Calculated properties

When SrPb2S3 (space group P-3m1, #164) is calculated with AM05, the directional harmonic mean hole mass ⟨1/mh*⟩⁻¹ is 0.269 mₑ. When SnPbInI7 (space group Cm) is calculated with TASK (remark: doubtful), the directional harmonic mean hole mass ⟨1/mh*⟩⁻¹ is 1.234 mₑ.